CuPN2 (space group I-42d), Ge substituting for N, 1 in 16 by PBEsol+D3(BJ) (remark: doubtful: it includes the strain energy of another functional's geometry) -> substitution energy 4.71 eV
CsAgCl₃ (space group #139), neutral Ag_Cl (5-fold site), calculated in a cell of 40 atoms by AM05 -> density of states within about 0.4 eV of the Fermi level 0.257 states/eV per atom
SrNi₂Si₂N (space group #139), neutral V_N, calculated in a cell of 30 atoms by r2SCAN+rVV10 -> density of states within about 0.4 eV of the Fermi level 0.425 states/eV per atom
SrBiO₂Br (space group #11) by HSE06 -> theoretical band gap 4.62 eV
(101̄0) Y₄PdZn₂Al surface (space group #166), 4.3 Å thin film by LDA (remark: doubtful: it includes the strain energy of another functional's geometry) -> surface energy 1.54 J/m²
CaLaCo₄P₄ (space group #123) by PBEsol+DMFT -> largest lasting moment of a d shell in the paramagnet 0.346 μB, largest instantaneous moment of a d shell 1.398 μB, mass enhancement of the quasiparticles 1.585
(101̄0) MgZn₅Se₄Te₂ surface (space group #157), 12.4 Å thin film by HSE06 -> ionization energy 6.21 eV
YRhBi₂ (space group #12) by PBEsol -> elastic Debye temperature 163.6 K
(001) Ti₆TaCo₅ surface (space group #71), 12.6 Å thin film by PET-OMat-S (machine-learned potential) -> surface energy 1.83 J/m²
(010) Sr₃In₄Ge₂ surface (space group #12), 4.6 Å thin film by WC -> theoretical band gap 0.00 eV
Na3Ca2TaO6 (space group Fddd), (001) surface, 4.9 Å film by HSE06 -> ionization energy 4.29 eV
elpasolite Rb₂NaCuF₆, Ag_Cu, sublattice concentration 1/4 by DD-RSH-CAM (remark: doubtful) -> theoretical widest gap near the Fermi level 7.049 eV
BaPt2GeBi (space group P21/m) by PET-OMat-S (machine-learned potential) -> volume 24.1 Å³ per atom
Sc5ZrRu6 (space group Immm), (001) surface, 6.7 Å film by HSE06 -> density of states within about 0.2 eV of the Fermi level 0.756 states/eV per atom
(110) Pt₃Ag₅ surface (space group #123), 7.9 Å thin film by r²SCAN -> surface energy 1.34 J/m²
(101) Ti₄TaRu₅ surface (space group #123), 12.0 Å thin film by r²SCAN -> surface energy 3.03 J/m²